Task: estimate the MS1 result for ZrHfSc2N2O4 in C2.
Answer: hole mass (harmonic mean over directions) 0.979 m_e

Task: estimate the DFT (r2SCAN) result for RbKP2F8 in C2 (remark: doubtful).
Answer: hole mass (harmonic mean over directions) 6.142 m_e

Task: estimate the DFT (r2SCAN) result for SnCs2Se3 in Cmcm (remark: doubtful).
Answer: hole mass (harmonic mean over directions) 0.611 m_e

Task: estimate the LDA (VWN) result for RbICl2 in R-3m.
Answer: hole mass (harmonic mean over directions) 1.415 m_e

Q: What does DFT (r2SCAN) give for AuRaTeF in P4/nmm?
A: The hole mass (harmonic mean over directions) is 0.405 m_e.

Q: What does DFT (r2SCAN) give for Be2Ge2PBiAs2 in C2?
A: The hole mass (harmonic mean over directions) is 0.151 m_e, the highest zone-centre vibration of the computed cell is 569.8 cm⁻¹ and the energy of mixing from Be2Ge2PAs3 and Be2Ge2PBi3 in the C2 structure is 24.59 meV/atom.

Q: What does TASK give for LaCsTeSe in R3m (remark: doubtful)?
A: The hole mass (harmonic mean over directions) is 0.928 m_e.

Task: estimate the DFT (r2SCAN) result for GaNbO4 in I41md.
Answer: hole mass (harmonic mean over directions) 1.877 m_e

Q: What does r²SCAN+D3(BJ) give for ZrSnS4 in P2/m (remark: doubtful: the gap is so narrow that the bands may be inverted)?
A: The hole mass (harmonic mean over directions) is 0.647 m_e.

Q: What does DFT-PBEsol give for Zn5Hg2MgTe8 in P3m1?
A: The hole mass (harmonic mean over directions) is 0.129 m_e, the shear modulus (Hill average) is 18.50 GPa, the Young's modulus (Hill average) is 48.84 GPa, the elastic constant C11 is 70.69 GPa and the elastic constant C12 is 34.19 GPa.

Task: estimate the r²SCAN+D4+SOC result for Ag3PS4 in I-42m.
Answer: hole mass (harmonic mean over directions) 0.732 m_e

Q: What does r²SCAN+rVV10+SOC give for CdMgBe2Se4 in I-4?
A: The hole mass (harmonic mean over directions) is 0.389 m_e.